Computed values

Compound & Symmetry & Theory & Result \\
\hline
PbCu12Zn6Ge5S24 & C2, No. 5 & r2SCANh & V/N 19.3 Å3/atom \\
SrMg2N2 & P-3m1, No. 164 & hybrid DFT (HSE06) & calculated lowest direct bandgap 2.91 eV; calculated band gap with SOC 2.90 eV \\
Ca3Mg2Se5 & I-4, No. 82 & r2SCAN+rVV10 & shear modulus G 39 GPa; Young modulus 95 GPa \\
Cu3TiO4 & P-1 & r2SCAN+U & bulk modulus K 124 GPa \\
layered hexagonal MgMoN2 & - & r2SCAN+rVV10 & ΔH_f -1.15 eV per atom \\
NiAl3Si2O10 & P-1 & DFT (r2SCAN) & bulk modulus K 187 GPa \\
CaCu2Te2 & R-3m, No. 166 & hybrid DFT (HSE06) & calculated E_g 1.19 eV \\
Mn8AlSi7N16 & I-4, No. 82 & DFT (r2SCAN) & magnetic moment 0.01 μB per atom \\
LaMoB4 & Cmmm, No. 65 & r2SCAN+rVV10 & ΔH_f -0.53 eV per atom \\
strontium tellurate & Pbcn, No. 60 & hybrid DFT (HSE06) & calculated lowest direct bandgap 4.39 eV; calculated band gap with SOC 4.38 eV \\
Co7Al4Te2 & P4mm, No. 99 & DFT (r2SCAN) & bulk modulus K 102 GPa \\
TiTa6V12WS38 & P-3, No. 147 & hybrid DFT (HSE06) & calculated E_g 0.00 eV \\